Calculations on the Cu Σ5(100) twist boundary with V_Cu at the loose site with r²SCAN (our DFT code, on a learned potential's structure, mesh ang: 32) yield a segregation energy per defect of -0.746 eV and a γGB of 1.075 J m⁻².
Calculations on a Σ11(332) grain boundary in Ir with P in hole 2 and Cl for its tight atom with r²SCAN yield a segregation energy per defect of -1.98 eV, a γGB of -0.36 J m⁻², a grain-boundary free volume of 1.21 Å and an area-specific resistance (ASR) of 0.886 fΩ m².
Calculations on the tin interstitial at site 1 (4 Ti and 5 Si neighbours) in an amorphous Ti0.50Si0.50 contact layer on silicon (sample 23) with a tunnelling model on HSE06 + SOC yield a log₁₀ of the contact resistance-area product in Ω·cm² of -9.23.
With the mean of r²SCAN and BEEF-vdW, we obtain for oxygen on a +2% strained nickel (111) surface with a layer of copper just beneath the top atomic layer an O adsorption energy at 1/4 ML coverage of -2.69 eV and an E(swapped) − E(unswapped) for the top two layers under oxygen of 0.39 eV per atom.
With r²SCAN (CP2K, on a learned potential's structure, mesh ang: 28, transmission mesh ang: 130), we obtain for a (20-21) grain boundary in Ru with interstitial O at site 3 an area-specific resistance (ASR) of 0.573 fΩ m².
Calculations on H3Si–OCH3 bond insertion by Al(CH3) with CCSD(T) at the basis limit yield an insertion TS energy relative to isolated reactants of -3.70 kJ/mol and a reaction energy ΔE of -163.31 kJ/mol.
Calculations on oxygen on Rh_ML/Ir(111) exposed to 30 L O2 at 400 K with kinetic Monte Carlo on BEEF-vdW (VASP) yield an oxygen surface coverage of 0.50 ML.
With r²SCAN (our DFT code, on VASP's structure), we obtain for B_Ge at the a-Ti0.50(Si,Ge)0.50/Si0.5Ge0.5 contact (plane 2, site 6, 3 Ge + 1 Si neighbours, wide sample 6) a ΔE_seg (bulk reference) of -0.29 eV and a ΔSBH for electrons of 0.147 eV.
With HSE06 (VASP, on a learned potential's structure, coarse mesh), we obtain for a (11-21) grain boundary in Ru with interstitial C at site 1 a segregation energy per defect of -0.64 eV and a γGB of 0.62 J m⁻².
Calculations on the Si hop via Si0–Si2+–O at the (001) Si/SiO2 interface (model A, entry 38, d_Si–Si = 2.34 Å, θ_Si–O–Si = 143°) with r²SCAN (CP2K, relaxed, arrangements: 3) yield an E_form vs. the atom in crystalline Si of 4.01 eV.
Calculations on the boron interstitial at site 2 (3 Hf and 5 Si neighbours) in an amorphous Hf0.50Si0.50 contact layer on silicon (sample 3) with a tunnelling model on HSE06 + SOC yield a log₁₀ of the contact resistance-area product in Ω·cm² of -8.21.
With PET-MAD (a learned potential), we obtain for As diffusion via the Si¹⁺-Si²⁺-O path at a thick rough Si(001)/SiO2 interface (model A, entry site 16, d(Si-Si) = 2.37 Å, ∠Si-O-Si = 136°) an Em of 1.92 eV.
Calculations on the gallium dopant replacing silicon at film site 4, next to 6 Ti and 2 Si atoms, in sample 15 of an amorphous Ti0.50Si0.50 contact to silicon with r²SCAN yield a volume expansion caused by the dopant of 2.01 Å3, a residual energy after dopant removal of 0.0016 eV and a size of the volume change retained after the dopant is taken out of 0.061 Å3.
With r²SCAN, we obtain for a Σ13(320) grain boundary in Rh with S at interstitial site 1, Si at the roomy substitutional site and P at the tight substitutional site a segregation energy per defect of -1.17 eV, a γGB of -0.6 J m⁻² and a grain-boundary free volume of 1.75 Å.
Calculations on O/Pd(111) after exposure to 300 L of O2 at 600 K with kinetic Monte Carlo on the mean of r²SCAN and BEEF-vdW yield an oxygen surface coverage of 0.15 ML.
Calculations on the Si(3+)→O→Si(4+) diffusion step of Ga (a-SiO2 with one VO, across site 1, θ(Si-O-Si) = 115°) with HSE06 (VASP, on a learned potential's structure, mesh: 2) yield a hop reaction energy (EFS − EIS) of 0.870 eV.